We ran PBEsol ΔSCF on r²SCAN+rVV10 geometries on a surface O atom (bonded to 2 Ga, and to Al of the adsorbate; level with the adsorbate-free surface's top heavy atom) beside reacted AlEt3 (split into C4H10Al (on Ga and O) and C2H5 (on Ga)) on bare (010) β-Ga2O3 (adsorbed at an areal density of 0.73/nm²) (remark: its lab check passed, but had no case like this; the surface is metastable, as it has a lower form; other products may be lower) and found that its core-level O 1s binding energy (from the vacuum level of the adsorbate-free surface, calibrated to one measured line) is 536.84 eV and its core-level O 1s binding-energy shift (relative to the substrate's own line) is 0.41 eV.